DFT results

Li$_6$TlNbO$_6$ (space group R$\bar{3}$m, #166) was studied in r2SCAN meta-GGA, where its calculated direct band gap equals 3.96 eV and its calculated band gap with SOC equals 3.64 eV.